Computed values

With r2SCAN+rVV10, we obtain for wurtzite AlN with 8.33% Ca and 8.33% Si on the cation sublattice (film orientation (0001), +3% biaxial strain, Al40Ca4Si4N48 simulation cell, one quasi-random structure) an effective coordination number of N of 3.7 and a mean bond length of N of 1.907 Å. With r²SCAN, we obtain for a Ga atom (bonded to 4 O; 3.47 Å from the defect) at an O vacancy (charge 0; the missing O was bonded to 1 In, 1 Ga and 1 Zn; nearest metals Ga at 1.5 Å, In at 1.9 Å, Zn at 2.2 Å, Ga at 3.3 Å and Ga at 3.4 Å) in InGaZnO4 in a low-density amorphous state at 4.75 g/cm³ (remark: not checked against measurements; a learned potential made the glass; with the core hole its sign may differ) an initial-state Ga 1s binding-energy shift (relative to its element's mean in the defect-free film) of -0.20 eV and an initial-state Ga 1s binding-energy shift (relative to the same atom without the defect) of -0.09 eV. Calculations on Pd on Al's site at the superlattice intrinsic stacking fault on (111) in Al3Sc in Pm-3m (with a shift of 1/3[-1-12]) with PBEsol on r2SCAN geometries (remark: not checked against measurements; the reference site may not be converged) yield a segregation energy (on the site nearest the fault plane, negative if bound) of -0.172 eV. Calculations on a F substitutional on O in α-quartz silicon(IV) oxide (most stable geometry for each charge state) with r²SCAN (remark: not checked against measurements) yield a lowest principal value of the elastic dipole (positive if it expands the crystal) (charge +1, Fermi level at the valence band top) of -2.4 eV, a middle principal value of the elastic dipole (positive if it expands the crystal) (charge +1, Fermi level at the valence band top) of -0.3 eV and a highest principal value of the elastic dipole (positive if it expands the crystal) (charge +1, Fermi level at the valence band top) of 0.9 eV. With r²SCAN, we obtain for interstitial vanadium (V, which isn't a vacancy) in zinc-blende SiGe in F-43m (an ordered alloy, net spin 4 μB at charge +1 and 3 μB at charge 0, in a metastable form at charge 0) (remark: a lower electronic state was found; the carrier changes its orbital on the way; such barriers missed their lab check, and real ones can be far lower) a classical capture barrier from the configuration-coordinate curves (electron capture at charge +1) of 0.00 eV, a Marcus capture barrier (electron capture at charge +1) of 0.00 eV and a classical capture barrier from the configuration-coordinate curves (hole capture at charge 0) of 1.87 eV. With HSE06-D3(BJ)//r2SCAN+rVV10, we obtain for the etch step *Zr + *OH + HBr(g) → *Zr-Br + H2O(g) (HBr turning OH into H2O; once the site has reacted with 1 HBr) on bare monoclinic ZrO2(-111) (1.33 nm² cell) (remark: not checked against measurements) an activation barrier (from the adsorbed state) of 0.07 eV, a transition-state energy (relative to the separated reactants) of -0.42 eV, a reverse barrier (from the adsorbed products) of 0.56 eV and an overall barrier (largest rise from any state to a later one, desorption included) of 0.43 eV. Calculations on tetrakis(tert-butoxo)hafnium adsorbed on a full inhibitor layer of (dimethylamino)trimethylsilane (bound by SiMe3(NMe2) → SiC5H14N* + ½ H2; 2.0 per nm²), less one molecule per cell, on bare W(110) (1.48 nm² cell) with rev-vdW-DF2//r2SCAN+rVV10 (remark: not checked against measurements) yield a molecular adsorption energy (negative if bound) of -1.14 eV. With r²SCAN, we obtain for Sn-substituted 4H-SiC (P63mc, dopant concentration 7.6×10²⁰ cm⁻³, 1.56% of Si positions) (charge-neutral periodic doping, hexagonal site bonded to 4 carbon atoms, cell fixed to the undoped r2SCAN lattice, dopant site symmetry 3m, no spin-orbit interaction) (remark: not checked against measurements) a computed band gap of the undoped host of 2.605 eV. With optB88-vdW//rev-vdW-DF2, we obtain for N atom adsorbed on the Ru(10-15) surface (remark: the same calculation in rev-vdW-DF2 missed its lab check) a formation energy (against NH3(g) and H2(g)) of -0.32 eV. Calculations on hexavanadium tridecaoxide in C2/m, No. 12 with r2SCAN+rVV10//rev-vdW-DF2 (remark: open d shells are described poorly without a U; only collinear orders in a small cell were searched) yield a net magnetic moment per formula unit of 4 μB and a largest atomic moment of 0.95 μB. With r2SCAN-D4/SMD//B3LYP-D4 with no outer waters, we obtain for the aqueous [Au(OH)4]⁻/[Au(OH)2]⁻ redox couple (reduction consumes 2 H⁺ and 2 e⁻ and releases 2 H2O) (remark: the same calculation in ωB97M-V/SMD missed its lab check; the method's mean absolute error on like measurements is 0.26 V) a standard reduction potential vs SHE of 0.93 V. Calculations on the isolated neutral V–V diatomic system (spin-polarized (unrestricted), lowest state found) with scalar-relativistic Hartree-Fock (remark: unlike r2SCAN's) yield a net number of unpaired spins (1.1 Å apart) of 2, a net number of unpaired spins (1.2 Å apart) of 2, a net number of unpaired spins (1.4 Å apart) of 0.00, a net number of unpaired spins (1.5 Å apart) of 0.00 and a net number of unpaired spins (1.6 Å apart) of 0.00. With r2SCAN molecular dynamics, we obtain for the recoil ejection of F from the surface of fluorinated α-Al2O3(0001), with 5.1 terminal F and 5.1 bridging F per nm² (kick along the outward normal to the F atom, which has 1 F-Al bond to the surface and is outermost, 1.37 nm² cell at 0 K) (remark: not checked against measurements) an outward kinetic energy left to the F once it has escaped (estimated after a recoil of 8.106 eV) of 0.13 eV and an outward kinetic energy left to the F once it has escaped (estimated after a recoil of 10.07 eV) of 2.48 eV. Calculations on the vacancy–Sn complex (v_Si–Sn_Si) in diamond cubic elemental silicon in Fd-3m, No. 227 (charge -1, spin 1/2, about C2h symmetry, nucleus: Sn with 6 Si at 2.81 to 2.84 Å, part of the defect, 2.84 Å from the atom with the most spin) with DD-PBE0 on HSE06 geometries (remark: sensitive to the k-mesh) yield a net spin on the atom (in its Voronoi cell) of 0.004 electrons. Calculations on the transition state of the gas-phase oxidative addition Mo(CH2CHCH2)Cp(CO) + HCl → MoH(CH2CHCH2)CpCl(CO) (singlet-state reaction) with ωB97X-D3(BJ) yield a magnitude of the imaginary frequency of 517 cm-1 and a total Hirshfeld charge on the first reactant's atoms of -0.15 e. Calculations on polar orthorhombic (space group No. 29) ZrO2 co-substituted with Al (6.25% of cation sites) and Ge (3.12% of cation sites) plus compensating O-site vacancies (1.56% of O sites) (fully relaxed, single Zr29Al2GeO63 SQS) with r2SCAN+rVV10 (remark: the polar phase is strongly distorted) yield a mean Born effective charge of Al of 3.35 e, a mean Born effective charge of Zr of 5.32 e, a mean Born effective charge of Ge of 4.44 e and a mean Born effective charge of O of -2.63 e.